Simulation summary

crystal  space group  case  method  remark  surface formation energy [J m-2]
(010)-oriented TlGeI3 surface  Pnma, no. 62  6.5 Å thick  r²SCAN  -  0.15
(110)-oriented V3Mo2Ru surface  P4/mmm, no. 123  6.4 Å thick  r²SCAN  -  3.02
(101)-oriented Nb4GaSb2 surface  I4/mcm, no. 140  11.2 Å thick  PET-OMat-S (machine-learned potential)  -  1.54
KAuTe2  P4/mbm  (100) surface, 16.1 Å film  WC  doubtful: it includes the strain energy of another functional's geometry  0.14
(010)-oriented YIrSi surface  Pnma, no. 62  4.2 Å thick  r²SCAN  -  1.64
(010)-oriented CsClF2 surface  Pnnm, no. 58  7.6 Å thick  r²SCAN  -  0.10
(10-10)-oriented Y2HfN3 surface  P-3m1, no. 164  8.6 Å thick  SevenNet-l3i5 (machine-learned potential)  -  1.81
(11-20)-oriented Sc4Au2CuGa surface  R-3m, no. 166  7.0 Å thick  r²SCAN  -  1.26
(110)-oriented HfWO4 surface  I41md, no. 109  7.2 Å thick  PBEsol  -  1.29
La6P5S  C2/m  (010) surface, 12.6 Å film  HSE06  doubtful: it includes the strain energy of another functional's geometry  1.41
(010)-oriented K2AgAuS2 surface  C2/m, no. 12  9.5 Å thick  HSE06  -  0.17
(110)-oriented TiGeO4 surface  C2/m, no. 12  7.0 Å thick  MACE-MPA-0 (machine-learned potential)  -  0.52
Zr5Ag  P4/mmm  (101) surface, 6.1 Å film  PET-OMat-S (machine-learned potential)  -  1.61
(10-10)-oriented Sc3IrRh2Sn3 surface  P-62m, no. 189  19.2 Å thick  r²SCAN  -  1.47
(001)-oriented SnO2 surface  Pnma, no. 62  11.3 Å thick  vdW-DF2  doubtful: it includes the strain energy of another functional's geometry  0.63
(101)-oriented Sr2PdIn2Sn4 surface  I4/mmm, no. 139  5.7 Å thick  HSE06  doubtful: it includes the strain energy of another functional's geometry  0.48
(100)-oriented UPtGe surface  Imm2, no. 44  4.3 Å thick  PET-OMat-S (machine-learned potential)  -  1.27
(100)-oriented Cs2CdGeTe4 surface  I-42m, no. 121  13.5 Å thick  r2SCAN+D3(BJ)  -  0.28
(010)-oriented Y2RhSn surface  P21/m, no. 11  7.7 Å thick  PBEsol  -  1.30
(11-20)-oriented LiCeCu2P2 surface  P-3m1, no. 164  5.9 Å thick  PBEsol  -  1.35
(010)-oriented ScInN2 surface  Pmc21, no. 26  12.2 Å thick  HSE06  -  1.38
(001)-oriented NbW3Mo2 surface  Imma, no. 74  9.0 Å thick  HSE06  doubtful: it includes the strain energy of another functional's geometry  3.40
(010)-oriented Sr2CdTeO6 surface  C2/m, no. 12  5.7 Å thick  HSE06  -  1.03
TaMoO4  I41md  (110) surface, 7.3 Å film  PET-OMAD-S (machine-learned potential)  -  1.49